First-principles data

We ran DD-RSH-CAM on Sb on In's site in bixbyite In2O3 (Ia-3) (site 8a at 0 0 0) (remark: further charges may be stable) and found that its transition level above valence band (+2/+1) is 3.60 eV, its transition level below conduction band (+2/+1) is 0.10 eV, its transition level above valence band (+1/0) is 3.67 eV and its transition level below conduction band (+1/0) is 0.03 eV.

We ran r²SCAN+rVV10 on a (-111)-oriented surface of triclinic C14H20CoCuN4O12 (P-1) (terminated by H over H and O, from the bulk band edges) and found that its electron affinity is 3.47 eV.

We ran DFT-r2SCAN on monoclinic Gd2SiO5 (C2/c) and found that its formation energy is -3.57 eV/atom.

When a substitutional Ge impurity at the Ga site in tetragonal OsGa3 (P42/mnm) (Wyckoff 8j, x = 0.35, y = 0.35, z = 0.27) is calculated with r²SCAN with HSE06 band edges, the transition level above valence band (+1/0) is 1.14 eV and the transition level below conduction band (+1/0) is 0.01 eV.

When the (001) surface of BaCa2Si3O9 (P-1) (ending in O over 2 O) is calculated with DFT-r2SCAN, the surface energy is 0.42 J/m2.

When a random alloy of Ca0.6Sr0.4Ni4O8 (R-3m) is calculated with r²SCAN+U, the volume is 12.3 Å³/atom.

When a (101)-oriented surface of orthorhombic SrMnO(BO3) (Pnma) (terminated by O (out of SrO3) over B, SrO2 (out of SrO3) and Sr, from the bulk band edges) is calculated with DFT-HSE06, the ionization potential is 5.39 eV.

We ran DD-RSH-CAM on a substitutional Sb impurity at the Ge site in thortveitite-type Sc2Ge2O7 (remark: The perfect crystal gains by a distortion that a defect or a carrier set off in another calculation, so it is probably unstable at 0 K, and these numbers are for the undistorted form) and found that its transition level above valence band (+1/-1) is 5.46 eV and its transition level below conduction band (+1/-1) is 2.57 eV.

When the (10-10) surface of hexagonal Mn5Si3 (P63/mcm) (ending in Si over Mn) is calculated with DFT-r2SCAN, the outer atoms move out from slab middle (Si) is 0.05 Å.

When the (10-10) surface of MgZn4Se5 (P3m1) (ending in Zn5Se5 over Mg2Zn3Se5, from the bulk band edges) is calculated with DFT-HSE06, the electron affinity is 3.99 eV.

When the (120) surface of In4Te3 (Pnnm) (ending in half a plane of Te over In) is calculated with r²SCAN+rVV10, the tensile surface stress averaged over directions is 0.8 N/m.

We ran DFT-r2SCAN on a (001)-oriented surface of monoclinic Sc8C2N3 (C2/m) (terminated by half a layer of N over 3 Sc) and found that its outer atoms move out from slab middle (N) is -0.41 Å.

We ran DFT-r2SCAN on a (10-10)-oriented surface of alarsite (AlAsO4) (terminated by half a layer of AlAs over 2 O, from the bulk band edges) and found that its electron affinity is 3.46 eV.

We ran r²SCAN+rVV10 with HSE06 band edges on a Hg monovacancy in tetragonal CsLiHgTe2 (I-4m2) (at the chemical potential limit most favorable to the defect) (remark: further charges may be stable) and found that its formation energy with Fermi level in mid gap is 1.07 eV.

We ran r²SCAN with HSE06 band edges on a substitutional Al impurity at the Mg site in double perovskite Ca2MgWO6 (at the chemical potential limit most favorable to the defect) (remark: further charges may be stable) and found that its formation energy with Fermi level at valence band top (charge +1) is -3.57 eV and its formation energy with Fermi level at valence band top (charge 0) is 0.44 eV.

When an O self-interstitial in inverse spinel MgGa2O4 (Imma) is calculated with r²SCAN with HSE06 band edges (remark: further charges may be stable), the zero phonon line (electron capture at charge +1) is 3.29 eV, the relaxation energy (electron capture at charge +1) is 1.08 eV, the mean phonon energy (electron capture at charge +1) is 84 meV, the lower bound on the Huang Rhys factor (electron capture at charge +1) is 12.8, the classical barrier to nonradiative capture (electron capture at charge +1) is 1.14 eV and the emission peak if radiative (electron capture at charge +1) is 2.21 eV.